DFT results

Na$_{2}$CuNbS$_{4}$ (I$\bar{4}$2m)
functional: DFT-HSE06
softest optical mode frequency at q = 0 (negative if unstable): 63.37 1/cm